Computed values

According to ωB97M-V//ωB97X-D3(BJ), the gas-phase dissociation Cu(dmae)2⁺ → Cu(dmae)⁺ + dmae (dmae: 2-dimethylaminoethoxo) (remark: not checked against measurements) has a dissociation energy (T = 0 K) of 3.97 eV.